Formula & Symmetry & Case & Theory & Result & measured \\
\hline
MnFe$_{2}$Ni$_{3}$ intermetallic & P4/mmm & - & GGA-PBEsol & theoretical density 8.411 g cm⁻³; average nearest-neighbor distance 2.445 Å; unit cell dimension a 2.953 Å; c-axis lattice parameter 7.758 Å; avg. 1NN shell distance (Ni site) 2.585 Å & - \\
AuCuS & Cmcm & - & r²SCAN & theoretical density 8.727 g cm⁻³; average nearest-neighbor distance 2.309 Å; unit cell dimension a 3.929 Å; length of lattice vector b 7.004 Å; c-axis lattice parameter 8.092 Å; Au-site bond length averaged over the 2 nearest neighbours 2.351 Å & - \\
CsRb$_{2}$TcO$_{4}$ (cesium rubidium technetium oxide) & I-4 & - & HSE & theoretical density 4.190 g cm⁻³; unit cell dimension a 6.417 Å; c-axis lattice parameter 8.965 Å & - \\
AgGaSnO$_{4}$ (silver gallium tin oxide) & I-4 & - & r²SCAN & theoretical density 5.243 g cm⁻³; average nearest-neighbor distance 1.933 Å; unit cell dimension a 5.156 Å; c-axis lattice parameter 8.586 Å; Ga-site bond length averaged over the 4 nearest neighbours 1.840 Å & - \\
Sn$_{5}$CdSe$_{6}$ (tin cadmium selenide) & C2/m & - & r²SCAN & theoretical density 6.105 g cm⁻³; average nearest-neighbor distance 2.900 Å; unit cell dimension a 7.331 Å; length of lattice vector b 12.63 Å; c-axis lattice parameter 7.356 Å; angle β between the conventional lattice vectors a and c 109.5 deg & - \\
V$_{2}$MoCr intermetallic & F-43m & +3% biaxial strain in the (001) plane & r²SCAN & theoretical density 7.542 g cm⁻³; average nearest-neighbor distance 2.616 Å; smallest first-neighbour distance of chromium 2.616 Å; longest Cr bond length in the first coordination shell 2.616 Å; lattice strain Δd/d$_{0}$ of the (001) planes -2.281 % & - \\
LiCaP (lithium calcium phosphide) & P-6m2 & - & r²SCAN & theoretical density 2.168 g cm⁻³; average nearest-neighbor distance 2.638 Å; unit cell dimension a 4.151 Å; c-axis lattice parameter 4.003 Å; Ca-site bond length averaged over the 12 nearest neighbours 3.122 Å & - \\
La$_{6}$LuScO$_{2}$ (lanthanum lutetium scandium oxide) & Fm-3m & -0.5% biaxial strain in the (001) plane & r²SCAN & theoretical density 6.648 g cm⁻³; average nearest-neighbor distance 2.777 Å; smallest first-neighbour distance of lutetium 3.621 Å; longest Lu bond length in the first coordination shell 3.638 Å; lattice strain Δd/d$_{0}$ of the (001) planes 0.454 % & - \\
RbCuS (rubidium copper sulfide) & Cmcm & - & r²SCAN & theoretical density 2.973 g cm⁻³; average nearest-neighbor distance 2.523 Å; unit cell dimension a 6.608 Å; length of lattice vector b 11.42 Å; c-axis lattice parameter 5.362 Å; minimum nearest-neighbour distance for Cu 2.137 Å & - \\
Li$_{2}$MgHgF$_{6}$ (lithium magnesium mercury fluoride) & R3 & - & r²SCAN & theoretical density 5.290 g cm⁻³; average nearest-neighbor distance 1.964 Å; unit cell dimension a 5.228 Å; c-axis lattice parameter 14.04 Å; Li-site bond length averaged over the 6 nearest neighbours 2.055 Å & - \\
Ge$_{3}$Se$_{2}$S & P-1 & - & r2SCAN+rVV10 & theoretical density 4.916 g cm⁻³; average nearest-neighbor distance 2.462 Å; unit cell dimension a 6.419 Å; length of lattice vector b 6.419 Å; c-axis lattice parameter 8.007 Å; mean nearest-neighbour (NN) distance of selenium for a coordination number of 3 2.546 Å & - \\
CdHg$_{3}$S$_{3}$Te & Pmn2$_{1}$ & - & r²SCAN & theoretical density 6.946 g cm⁻³; average nearest-neighbor distance 2.593 Å; unit cell dimension a 8.575 Å; length of lattice vector b 7.444 Å; c-axis lattice parameter 7.027 Å; mean nearest-neighbour (NN) distance of mercury for a coordination number of 4 2.639 Å & - \\
CuAsN$_{2}$ & I-42d & - & r²SCAN & theoretical density 6.201 g cm⁻³; average nearest-neighbor distance 1.883 Å; unit cell dimension a 4.604 Å; c-axis lattice parameter 8.413 Å; As-site bond length averaged over the 4 nearest neighbours 1.820 Å & - \\
TaTi3C2Si2 & Pmm2 & - & r²SCAN & theoretical density 6.084 g cm⁻³; average nearest-neighbor distance 2.277 Å; unit cell dimension a 3.001 Å; length of lattice vector b 5.693 Å; c-axis lattice parameter 6.465 Å; Ta-site bond length averaged over the 2 nearest neighbours 2.165 Å & - \\
Mo & Im-3m & +1.6% biaxial strain in the (110) plane & r²SCAN & theoretical density 10.01 g cm⁻³; average nearest-neighbor distance 2.718 Å; smallest first-neighbour distance of molybdenum 2.718 Å; longest Mo bond length in the first coordination shell 2.772 Å; lattice strain Δd/d$_{0}$ of the (110) planes -1.358 % & unstrained Mo (Im-3m): density = 10190 kg/m³, or 10.19 g/cm³ (approximate) \\
RbLi2F3 & Immm & - & GGA-PBEsol & theoretical density 3.560 g cm⁻³; average nearest-neighbor distance 2.067 Å; unit cell dimension a 3.840 Å; length of lattice vector b 3.862 Å; c-axis lattice parameter 9.833 Å; Li-site bond length averaged over the 5 nearest neighbours 1.984 Å & - \\
Al4Sb3As & R-3m & - & r²SCAN & theoretical density 5.144 g cm⁻³; average nearest-neighbor distance 2.768 Å; unit cell dimension a 3.905 Å; c-axis lattice parameter 40.20 Å; Sb-site bond length averaged over the 6 nearest neighbours 2.858 Å & - \\
K2ZrBr5I & I4mm & - & HSE & theoretical density 3.398 g cm⁻³; average nearest-neighbor distance 2.846 Å; unit cell dimension a 7.623 Å; c-axis lattice parameter 11.70 Å; K-site bond length averaged over the 12 nearest neighbours 3.958 Å & - \\
Si2ZrTiO8 & Cmm2 & - & HSE & theoretical density 4.678 g cm⁻³; average nearest-neighbor distance 1.813 Å; unit cell dimension a 6.176 Å; length of lattice vector b 6.344 Å; c-axis lattice parameter 5.858 Å; Si-site bond length averaged over the 6 nearest neighbours 1.811 Å & - \\
MgZn$_{2}$Ge$_{3}$As$_{6}$ & C2 & - & r²SCAN & theoretical density 4.899 g cm⁻³; average nearest-neighbor distance 2.450 Å; unit cell dimension a 12.91 Å; length of lattice vector b 5.661 Å; c-axis lattice parameter 8.104 Å; angle β between the conventional lattice vectors a and c 109.7 deg & - \\
MgHgZn$_{2}$O$_{4}$ (magnesium mercury zinc oxide) & Pmm2 & - & r²SCAN & theoretical density 6.700 g cm⁻³; average nearest-neighbor distance 1.995 Å; unit cell dimension a 3.281 Å; length of lattice vector b 6.705 Å; c-axis lattice parameter 4.728 Å; Hg-site bond length averaged over the 4 nearest neighbours 2.257 Å & - \\
Ti2Ru3Ni & R-3m & - & r²SCAN & theoretical density 8.812 g cm⁻³; average nearest-neighbor distance 2.588 Å; unit cell dimension a 5.020 Å; c-axis lattice parameter 11.86 Å; Ti-site bond length averaged over the 16 nearest neighbours 2.941 Å & - \\
MgNb2Ru3 & P4/mmm & - & r²SCAN & theoretical density 9.078 g cm⁻³; average nearest-neighbor distance 2.678 Å; unit cell dimension a 3.154 Å; c-axis lattice parameter 9.439 Å; Ru-site bond length averaged over the 12 nearest neighbours 2.858 Å & - \\
aluminum & Pm-3n & - & r²SCAN & theoretical density 2.755 g cm⁻³; average nearest-neighbor distance 2.608 Å; unit cell dimension a 5.067 Å; avg. 1NN shell distance (Al site) 2.920 Å & Al (Fm-3m): density = 2.699 g/cm³ (nominal density) \\